DFT results

cubic S6ScY3 (Ia-3, No. 206); r2SCAN meta-GGA; shear modulus 30 GPa; E 79 GPa
rhombohedral AsHgSb (R3m, No. 160); r2SCAN+rVV10; shear modulus 10 GPa; E 26 GPa
SrPb5Be24Hf6O42 (P31m); r2SCAN meta-GGA; shear modulus 114 GPa; E 288 GPa
monoclinic Ba7Nb28O43 (P2/m, No. 10); r2SCAN meta-GGA; shear modulus 108 GPa; E 274 GPa